- two-layer pseudowollastonite (calcium metasilicate), Si-site P, Wyckoff 4e, x = 0, y = 0.84, z = 0.25: HSE06 (−1/+1) thermodynamic transition level above the valence band edge 4.88 eV, (−1/+1) thermodynamic transition level below the conduction band edge 1.66 eV